Calculated properties

| Compound | Space group | System | Method | Electronic DOS in a window of about ±0.4 eV centered on the Fermi energy [states/eV per atom] | Near-E$_F$ spin polarization [%] | max. atomic spin moment m$_s$ [Bohr magnetons] |
|---|---|---|---|---|---|---|
| Cr$_2$InGaO$_8$ | Imm2 | at the lattice parameters of Mo$_2$InGaO$_8$ | r2SCAN | 0.342 | 99.86 | 1.612 |